DFT results

We ran RPBE ΔSCF on r2SCAN+rVV10 geometries on a Ti atom (in C4H12N2Ti; bonded to 2 N, and to 4 Cu of the surface) of the adsorbed product of the step Ti(NMe2)3* → Ti(NMe2)2* + NMe2* (earlier: Ti(NMe2)4 dissociates at its bond to NMe2) on bare Cu(111) (coverage 1.14 per nm²) (remark: not checked against measurements; the product may have lower forms; less sure for a transition metal in a compound) and found that its core-level Ti 2p3/2 binding-energy shift (relative to Ti bonded to 4 N in gaseous Ti(NMe2)4, after adding the adsorbate-free surface's work function) is -1.05 eV.
We ran PBEsol ΔSCF on r2SCAN+rVV10 geometries on a surface Ti atom (bonded to 5 O, and to N of the adsorbate; 1.6 Å below the adsorbate-free surface's top heavy atom; one of 2 alike) beside intact adsorbed N2H4 on hydroxylated anatase TiO2(001), with 4.7 terminal OH per nm² (coverage 0.78 per nm²) (remark: the real surface's full reconstruction is left out; less sure for a transition metal in a compound) and found that its ΔE_B(Ti 2p3/2) relative to the substrate line is -0.07 eV.
We ran PBEsol ΔSCF on r2SCAN+rVV10 geometries on a surface Ti atom (bonded to 5 N, and to N of the adsorbate; 0.2 Å above the adsorbate-free surface's top heavy atom) beside the adsorbed product of the step Zr(NEtMe)4 → Zr(NEtMe)3* + NEtMe* on bare TiN(100) (coverage 0.86 per nm²) (remark: its lab check passed, but had no case like this; the product may have lower forms) and found that its ΔE_B(Ti 2p3/2) relative to the substrate line is 0.41 eV.
When a surface Ti atom (bonded to 8 Si, and to S of the adsorbate; 0.1 Å below the adsorbate-free surface's top heavy atom) beside reacted SOCl2 (split into S (on Si and Ti), O (on Si and Ti) and 2 × Cl (on Ti)) on clean C54-TiSi2(001) (adsorbed at a surface density of 0.64 × 10¹⁴ per cm²) is calculated with PBEsol ΔSCF on r2SCAN+rVV10 geometries (remark: its lab check passed, but had no case like this; the thin slab distorts; the surface is metastable, as it has a lower form; other products may be lower), the ΔE_B(Ti 2p3/2) relative to the substrate line is 0.43 eV.
When a Ti atom (in Cl3Ti; bonded to 3 Cl, and to O of the surface) of the adsorbed product of the step O-H* + TiCl4 → O-TiCl3* + HCl on GaAs(110) with one OH on each surface Ga atom and one H on each surface As atom (adsorbed at a surface density of 0.74 × 10¹⁴ per cm²) is calculated with r2SCAN ΔSCF on r2SCAN+rVV10 geometries (remark: not checked against measurements; the surface is metastable, as it has a lower form; the product may have lower forms; less sure, as electrons probably drifted into a level that the hole pulls down; less sure for a transition metal in a compound), the Ti 2p3/2 binding energy shift relative to Ti bonded to 4 Cl in gas-phase TiCl4 is -2.74 eV and the screening contribution to the Ti 2p3/2 binding energy shift with respect to Ti bound to 4 Cl atoms in gaseous TiCl4 is -1.82 eV.
When a Ti atom (in Cl3Ti; bonded to 3 Cl, and to 3 Pd of the surface) of the adsorbed product of the step TiCl4 → TiCl3* + Cl* on adsorbate-free Pd (111) facet (adsorbed at a surface density of 0.95 × 10¹⁴ per cm²) is calculated with r2SCAN ΔSCF on r2SCAN+rVV10 geometries (remark: not checked against measurements; the product may have lower forms; less sure for a transition metal in a compound), the Ti 2p3/2 BE shift from Ti with 4 bonded Cl neighbors in TiCl4 vapor (WF of the adsorbate-free surface added) is -4.39 eV, the Ti 2p3/2 binding-energy shift excluding final-state relaxation, with the pre-adsorption surface work function added (reference: Ti bonded to 4 Cl in gas-phase TiCl4) is -0.95 eV and the final-state (FS) term of the Ti 2p3/2 CLS (ref. Ti bound to 4 Cl in TiCl4 gas, adsorbate-free surface WF added) is -3.44 eV.
We ran PBEsol ΔSCF on r2SCAN+rVV10 geometries on a Ti atom (in C6H14O2Ti; bonded to 2 O, and to 2 O of the surface) of the adsorbed product of the step O-H* + O-Ti(OiPr)3* → (O)2Ti(OiPr)2* + iPrOH (earlier: Ti(OiPr)4 binds at O-H and loses OiPr as iPrOH) on amorphous InGaZnO4 with a surface OH density of 6.9 nm⁻² (adsorbed at a surface density of 0.86 × 10¹⁴ per cm²) (remark: not checked against measurements; one small patch, and a learned potential made the glass; the surface is metastable, as it has a lower form; the product may have lower forms; less sure for a transition metal in a compound) and found that its core-level Ti 2p3/2 binding-energy shift (relative to Ti bonded to 4 O in gaseous Ti(OiPr)4) is -0.59 eV.